Simulation summary

With PBEsol, we obtain for Ti5In4Al in P4/mmm a B_0 of 112 GPa.
With r2SCAN, we obtain for NiCo2Ge2 in P-6m2 (remark: not the ground state) a unit-cell parameter a of 3.913 Å, a cell length c of 4.838 Å, a D_calc of 8.330 g/cc, a mean NN distance of 2.318 Å and a shortest nearest-neighbor distance of 2.259 Å.
With r2SCAN, we obtain for the CuHgSI(010) surface in Pna21 (thickness t = 4.2 Å) an IP of 5.61 eV.
With TM, we obtain for the CaAgGa4(110) surface in C2/m (thickness t = 5.1 Å) an E_vac − E_F of 3.66 eV.
With BEEF-vdW, we obtain for Pd8In2Bi in Cmmm a DOS within ~0.4 eV of E_F of 0.419 states/eV per atom.
With PBEsol, we obtain for the (100) surface of BaMgAl2Si in Imm2 (9.0 Å film) a DOS within ~0.2 eV of E_F of 0.306 states/eV per atom.
Calculations on a neutral C vacancy (site 2 of 3) in GeSi5C5Sn in P2 (24-atom cell, from the pure elements) with HSE06 (remark: doubtful: it includes the strain energy of another functional's geometry) yield a formation enthalpy of 1.59 eV.
Calculations on the Ta2Nb2CN(11-20) surface in P3m1 (thickness t = 7.8 Å) with PBEsol yield an E_vac − E_F of 3.59 eV.
Calculations on CoNiCu4 in P3m1 with PET-OMat-S (machine-learned potential) yield a min. optical phonon freq. at Γ (imag. as negative) of 58.58 cm^-1.
Calculations on Ge4Se5O3 in P1 with r2SCAN yield an electron effective mass of 0.38 m_0.
Calculations on the NbRuAu(100) surface in Cmcm (thickness t = 4.6 Å) with PBEsol yield a DOS within ~0.2 eV of E_F of 1.002 states/eV per atom.
With LDA, we obtain for the CoGe2(100) surface in C2/m (thickness t = 3.6 Å) (remark: doubtful: it includes the strain energy of another functional's geometry) an E_surf of 1.30 J/m².
Calculations on YAg6Al4 in P-6m2 with BEEF-vdW yield a DOS within ~0.4 eV of E_F of 0.349 states/eV per atom.
With PET-OMAD-S (machine-learned potential), we obtain for Pd3Au2Al in Cmmm a Voigt–Reuss–Hill shear modulus of 48.50 GPa, an E_Hill of 133.1 GPa and a Poisson's ratio (Hill) of 0.372.
Calculations on Pt-site Au (Au_{Pt}) in L12 CrPt3 in Pm-3m (1/24 substitution) with GAM yield a DOS within ~0.4 eV of E_F of 1.226 states/eV per atom, a degree of spin polarisation around E_F of 53.36 %, a total spin moment m_s of the cell of 22.7 μ_B and a largest local magnetic moment (spin contribution) of 3.099 μ_B.
Calculations on V2TiO5 in Cmcm with HISS yield a largest local magnetic moment (spin contribution) of 1.647 μ_B.
Calculations on Tl2TcFCl5 in I4mm with mBEEF (remark: doubtful: the average over energy may be far from the value at the Fermi level itself, and can even change the other way) yield a DOS within ~0.4 eV of E_F of 0.830 states/eV per atom.
Calculations on the (100) surface of NaBaAgSnSe4 in I-4 (14.8 Å film) with HSE06 yield an E_surf of 0.22 J/m².
Calculations on N substituting for C (site 3 of 5) in Si6C5Ge in Pm (1 in 10) with r2SCAN yield a substitution energy of 0.15 eV.
With HSE06, we obtain for the (001) surface of SiN2 in Pa-3 (8.9 Å film) an IP of 6.66 eV.
Calculations on the RuIrO4(110) surface in I41md (thickness t = 11.2 Å) with optB86b-vdW (remark: doubtful: it includes the strain energy of another functional's geometry) yield an E_surf of 2.19 J/m².
Calculations on the (110) surface of Ga2SiS in I-42d (5.9 Å film) with HSE06 yield an IP of 5.43 eV.
Calculations on the (110) surface of TiNb2Ru3 in P4/mmm (6.4 Å film) with PBEsol yield an E_vac − E_F of 4.56 eV.
With HISS, we obtain for Ge substituting for Cu in 2H-YCuO2 in P63/mmc (1 in 8) a calculated E_LUMO − E_HOMO of 1.202 eV, a total spin moment m_s of the cell of 1 μ_B and a largest local magnetic moment (spin contribution) of 0.096 μ_B.
Calculations on Hg substituting for In (site 1 of 2) in monoclinic InVO4 in C2/m (1 in 4) with r2SCAN yield a substitution energy of 5.34 eV.
With r2SCAN, we obtain for In3Cu2Co2Sb3 in P3m1 (remark: doubtful: it includes the strain energy of another functional's geometry) a formation enthalpy of 0.03 eV per atom.
With r2SCAN, we obtain for the Pd5Au(100) surface in Cmmm (thickness t = 7.8 Å) a DOS within ~0.2 eV of E_F of 1.716 states/eV per atom.
Calculations on the IrCo2NiGa4(10-10) surface in R-3m (thickness t = 3.6 Å) with MACE-MPA-0 (machine-learned potential) yield an E_surf of 1.43 J/m².
With r2SCAN, we obtain for PtCo3 in Fmmm an average volume per atom of 12.1 Å3/atom.
With r2SCAN+rVV10, we obtain for the Ni3Fe(0001) surface in P63/mmc (thickness t = 8.0 Å) an E_vac − E_F of 5.18 eV.
Calculations on Ru4IrCo9 in P3m1 with MACE-MPA-0 (machine-learned potential) yield an elastic modulus C44 of 93.97 GPa and a Poisson's ratio (Hill) of 0.283.
With HSE06, we obtain for the ScHfIrCo(110) surface in F-43m (thickness t = 9.0 Å) a net spin moment of 0.16 μ_B/atom.